First-principles data

r2SCAN+rVV10 run on InSi2P (Pmn21, No. 31), (110) surface plane finished: specific surface energy = 0.94 J m-2
r2SCAN+rVV10 run on RbB4N4 (P-6m2) finished: highest Γ-point phonon frequency without LO–TO splitting = 1374 cm-1